Computed values

non-crystalline InGaZnO4 formed by cooling at 270 kelvin per picosecond, Ga atom (bonded to 5 O at 1.82 to 2.12 Å), defect-free, quenched sample 3 by HSE06 on r²SCAN geometries (remark: such values missed their lab check; a learned potential made the glass; the sign means little, as η is near 1) -> ⁷¹Ga C_Q 24.6 MHz